Calculated properties

C-type yttrium(III) oxide, Ca-on-Y substitution (CaY), Wyckoff position 8a at (0, 0, 0), chemical potentials most favourable to the defect / r2SCAN with HSE06 band edges (remark: further charges may be stable) / formation energy at the VBM for charge state +1 1.81 eV / formation energy at the VBM for charge state 0 1.66 eV / formation energy at the VBM for charge state -1 2.66 eV
wurtzite gallium(III) phosphide, S-on-P substitution (SP), Δμ at the growth limit of lowest defect ΔH_f / r2SCAN with HSE06 band edges (remark: further charges may be stable) / formation energy at the VBM for charge state +1 -0.48 eV / formation energy at the VBM for charge state -1 3.74 eV